Simulation summary

## Sc6IrO12 in R-3
DFT (r2SCAN) results
frequency of the highest phonon mode: 760 cm^-1
mean vibrational frequency: 374 cm^-1
Debye temperature ΘD based on the mean phonon frequency ⟨ω⟩: 717 K
largest frequency gap in the phonon band structure: 9 cm^-1
ZPE: 69.5 meV atom⁻¹
specific heat capacity at constant volume cV (T = 298 K): 0.546 J g⁻¹ K⁻¹

## monoclinic BaIrO3 in C2/m
DFT (r2SCAN) results
remark: has imaginary modes; may be too low, without LO-TO splitting
frequency of the highest phonon mode: 647 cm^-1

## Ni(NO3)2·2H2O in P2_1/c
r2SCAN+U+rVV10 results
frequency of the highest phonon mode: 3692 cm^-1
highest LO phonon frequency at Γ: 3692 cm^-1
mean vibrational frequency: 849 cm^-1
Debye temperature ΘD based on the mean phonon frequency ⟨ω⟩: 1629 K
largest frequency gap in the phonon band structure: 1902 cm^-1
ZPE: 157.9 meV atom⁻¹

## PdNb2O6 in C2/c
DFT (r2SCAN) results
frequency of the highest phonon mode: 917 cm^-1
highest LO phonon frequency at Γ: 916 cm^-1
mean vibrational frequency: 367 cm^-1
Debye temperature ΘD based on the mean phonon frequency ⟨ω⟩: 703 K
largest frequency gap in the phonon band structure: 0 cm^-1
ZPE: 68.2 meV atom⁻¹

## TiGeSb in P4/nmm
DFT (r2SCAN) results
frequency of the highest phonon mode: 265 cm^-1
mean vibrational frequency: 172 cm^-1
Debye temperature ΘD based on the mean phonon frequency ⟨ω⟩: 329 K
largest frequency gap in the phonon band structure: 10 cm^-1
ZPE: 31.9 meV atom⁻¹
specific heat capacity at constant volume cV (T = 298 K): 0.290 J g⁻¹ K⁻¹

## theta-aluminium trifluoride
DFT (r2SCAN) results
frequency of the highest phonon mode: 822 cm^-1
highest LO phonon frequency at Γ: 822 cm^-1
mean vibrational frequency: 383 cm^-1
Debye temperature ΘD based on the mean phonon frequency ⟨ω⟩: 734 K
largest frequency gap in the phonon band structure: 0 cm^-1
ZPE: 71.2 meV atom⁻¹

## MnScO3 in P2_1/c
r2SCAN+U results
frequency of the highest phonon mode: 708 cm^-1
highest LO phonon frequency at Γ: 708 cm^-1
mean vibrational frequency: 365 cm^-1
Debye temperature ΘD based on the mean phonon frequency ⟨ω⟩: 700 K
largest frequency gap in the phonon band structure: 0 cm^-1
ZPE: 67.8 meV atom⁻¹

## tricalcium dibismuthide (Ca3Bi2) in P-3m1
r2SCAN+rVV10 results
frequency of the highest phonon mode: 223 cm^-1
highest LO phonon frequency at Γ: 196 cm^-1
mean vibrational frequency: 117 cm^-1
Debye temperature ΘD based on the mean phonon frequency ⟨ω⟩: 224 K
largest frequency gap in the phonon band structure: 17 cm^-1
ZPE: 21.7 meV atom⁻¹

## orthorhombic lanthanum indium oxide in Pnma
DFT (r2SCAN) results
frequency of the highest phonon mode: 611 cm^-1
mean vibrational frequency: 283 cm^-1
Debye temperature ΘD based on the mean phonon frequency ⟨ω⟩: 544 K
largest frequency gap in the phonon band structure: 19 cm^-1
ZPE: 52.7 meV atom⁻¹
specific heat capacity at constant volume cV (T = 298 K): 0.345 J g⁻¹ K⁻¹

## CrHf3Se8 in R-3m
r2SCAN+rVV10 results
frequency of the highest phonon mode: 250 cm^-1
mean vibrational frequency: 144 cm^-1
Debye temperature ΘD based on the mean phonon frequency ⟨ω⟩: 276 K
largest frequency gap in the phonon band structure: 11 cm^-1
ZPE: 26.8 meV atom⁻¹
specific heat capacity at constant volume cV (T = 298 K): 0.234 J g⁻¹ K⁻¹

## tetragonal thallium indium telluride
r2SCAN+rVV10 results
frequency of the highest phonon mode: 189 cm^-1
mean vibrational frequency: 83 cm^-1
Debye temperature ΘD based on the mean phonon frequency ⟨ω⟩: 160 K
largest frequency gap in the phonon band structure: 16 cm^-1
ZPE: 15.5 meV atom⁻¹
specific heat capacity at constant volume cV (T = 298 K): 0.171 J g⁻¹ K⁻¹
experiment: Debye temperature 148 K (TlSe type)

## NiGa2GeO6 in C2/c
r2SCAN+U results
frequency of the highest phonon mode: 826 cm^-1
highest LO phonon frequency at Γ: 826 cm^-1
mean vibrational frequency: 402 cm^-1
Debye temperature ΘD based on the mean phonon frequency ⟨ω⟩: 771 K
largest frequency gap in the phonon band structure: 32 cm^-1
ZPE: 74.7 meV atom⁻¹

## MnZrS3 in P2_1/m
DFT (r2SCAN) results
frequency of the highest phonon mode: 381 cm^-1
highest LO phonon frequency at Γ: 374 cm^-1
mean vibrational frequency: 213 cm^-1
Debye temperature ΘD based on the mean phonon frequency ⟨ω⟩: 408 K
largest frequency gap in the phonon band structure: 0 cm^-1
ZPE: 39.5 meV atom⁻¹

## YGeF7 in P2_1/c
DFT (r2SCAN) results
frequency of the highest phonon mode: 696 cm^-1
highest LO phonon frequency at Γ: 696 cm^-1
mean vibrational frequency: 312 cm^-1
Debye temperature ΘD based on the mean phonon frequency ⟨ω⟩: 598 K
largest frequency gap in the phonon band structure: 18 cm^-1
ZPE: 57.9 meV atom⁻¹

## ordered PbZr0.5Ti0.5O3 in I4mm
DFT (r2SCAN) results
remark: has imaginary modes
frequency of the highest phonon mode: 809 cm^-1

## CuScOSe in P4/nmm
DFT (r2SCAN) results
frequency of the highest phonon mode: 642 cm^-1
highest LO phonon frequency at Γ: 612 cm^-1
mean vibrational frequency: 232 cm^-1
Debye temperature ΘD based on the mean phonon frequency ⟨ω⟩: 445 K
largest frequency gap in the phonon band structure: 0 cm^-1
ZPE: 43.1 meV atom⁻¹

## zinc monosulfide (ZnS) in P3m1
DFT (r2SCAN) results
frequency of the highest phonon mode: 343 cm^-1
highest LO phonon frequency at Γ: 343 cm^-1
mean vibrational frequency: 213 cm^-1
Debye temperature ΘD based on the mean phonon frequency ⟨ω⟩: 409 K
largest frequency gap in the phonon band structure: 64 cm^-1
ZPE: 39.7 meV atom⁻¹
experiment: ZnS (phase not stated): Debye temperature 336 K (from elastic constants extrapolated to 0 K); ZnS (zincblende, F-43m): zone-centre LO phonon 351 cm⁻¹ (Raman)

## Mg2Rh in I4/mmm
DFT (r2SCAN) results
frequency of the highest phonon mode: 336 cm^-1
mean vibrational frequency: 210 cm^-1
Debye temperature ΘD based on the mean phonon frequency ⟨ω⟩: 403 K
largest frequency gap in the phonon band structure: 18 cm^-1
ZPE: 39.0 meV atom⁻¹
specific heat capacity at constant volume cV (T = 298 K): 0.449 J g⁻¹ K⁻¹

## Ca2PtO4 in Pbam
DFT (r2SCAN) results
frequency of the highest phonon mode: 630 cm^-1
highest LO phonon frequency at Γ: 630 cm^-1
mean vibrational frequency: 347 cm^-1
Debye temperature ΘD based on the mean phonon frequency ⟨ω⟩: 666 K
largest frequency gap in the phonon band structure: 0 cm^-1
ZPE: 64.5 meV atom⁻¹

## LiLa4NiO8 in Cmmm
r2SCAN+U results
frequency of the highest phonon mode: 731 cm^-1
highest LO phonon frequency at Γ: 713 cm^-1
mean vibrational frequency: 296 cm^-1
Debye temperature ΘD based on the mean phonon frequency ⟨ω⟩: 568 K
largest frequency gap in the phonon band structure: 0 cm^-1
ZPE: 55.1 meV atom⁻¹

## aluminium antimonate (AlSbO4) in Cmmm
DFT (r2SCAN) results
frequency of the highest phonon mode: 846 cm^-1
highest LO phonon frequency at Γ: 842 cm^-1
mean vibrational frequency: 450 cm^-1
Debye temperature ΘD based on the mean phonon frequency ⟨ω⟩: 864 K
largest frequency gap in the phonon band structure: 0 cm^-1
ZPE: 83.7 meV atom⁻¹

## sodium manganese(III) oxide (NaMnO2) in Pmmn
r2SCAN+U results
frequency of the highest phonon mode: 696 cm^-1
highest LO phonon frequency at Γ: 696 cm^-1
mean vibrational frequency: 337 cm^-1
Debye temperature ΘD based on the mean phonon frequency ⟨ω⟩: 647 K
largest frequency gap in the phonon band structure: 0 cm^-1
ZPE: 62.7 meV atom⁻¹

## Sr2Sn(OH)8 in P2_1/c
DFT (r2SCAN) results
frequency of the highest phonon mode: 3768 cm^-1
mean vibrational frequency: 881 cm^-1
Debye temperature ΘD based on the mean phonon frequency ⟨ω⟩: 1691 K
largest frequency gap in the phonon band structure: 1770 cm^-1
ZPE: 163.9 meV atom⁻¹
specific heat capacity at constant volume cV (T = 298 K): 0.647 J g⁻¹ K⁻¹

## Cs2NaErF6 in Fm-3m
DFT (r2SCAN) results
frequency of the highest phonon mode: 482 cm^-1
mean vibrational frequency: 185 cm^-1
Debye temperature ΘD based on the mean phonon frequency ⟨ω⟩: 356 K
largest frequency gap in the phonon band structure: 107 cm^-1
ZPE: 34.5 meV atom⁻¹
specific heat capacity at constant volume cV (T = 298 K): 0.401 J g⁻¹ K⁻¹

## Cs3ReO5 in Cmcm
DFT (r2SCAN) results
frequency of the highest phonon mode: 879 cm^-1

## Ca11Fe2N10 in Cm
DFT (r2SCAN) results
frequency of the highest phonon mode: 833 cm^-1
highest LO phonon frequency at Γ: 825 cm^-1
mean vibrational frequency: 309 cm^-1
Debye temperature ΘD based on the mean phonon frequency ⟨ω⟩: 593 K
largest frequency gap in the phonon band structure: 189 cm^-1
ZPE: 57.5 meV atom⁻¹

## LaFeSi in P4/nmm
DFT (r2SCAN) results
frequency of the highest phonon mode: 335 cm^-1
mean vibrational frequency: 179 cm^-1
Debye temperature ΘD based on the mean phonon frequency ⟨ω⟩: 343 K
largest frequency gap in the phonon band structure: 25 cm^-1
ZPE: 33.2 meV atom⁻¹
specific heat capacity at constant volume cV (T = 298 K): 0.311 J g⁻¹ K⁻¹

## Bi2GaO5 in C2/c
DFT (r2SCAN) results
remark: has imaginary modes; may be too low, without LO-TO splitting
frequency of the highest phonon mode: 718 cm^-1

## Sr3In2P4 in Pnnm
r2SCAN+rVV10 results
frequency of the highest phonon mode: 332 cm^-1
highest LO phonon frequency at Γ: 332 cm^-1
mean vibrational frequency: 170 cm^-1
Debye temperature ΘD based on the mean phonon frequency ⟨ω⟩: 327 K
largest frequency gap in the phonon band structure: 18 cm^-1
ZPE: 31.7 meV atom⁻¹

## ordered SnTe0.75Se0.25 in Cmmm
r2SCAN+rVV10 results
remark: has imaginary modes; may be too low, without LO-TO splitting
frequency of the highest phonon mode: 151 cm^-1

## barium orthothiosilicate (Ba2SiS4) in Pnma
r2SCAN+rVV10 results
frequency of the highest phonon mode: 577 cm^-1
highest LO phonon frequency at Γ: 577 cm^-1
mean vibrational frequency: 206 cm^-1
Debye temperature ΘD based on the mean phonon frequency ⟨ω⟩: 396 K
largest frequency gap in the phonon band structure: 144 cm^-1
ZPE: 38.4 meV atom⁻¹

## YFeSi in P4/nmm
DFT (r2SCAN) results
frequency of the highest phonon mode: 343 cm^-1
mean vibrational frequency: 202 cm^-1
Debye temperature ΘD based on the mean phonon frequency ⟨ω⟩: 387 K
largest frequency gap in the phonon band structure: 8 cm^-1
ZPE: 37.5 meV atom⁻¹
specific heat capacity at constant volume cV (T = 298 K): 0.396 J g⁻¹ K⁻¹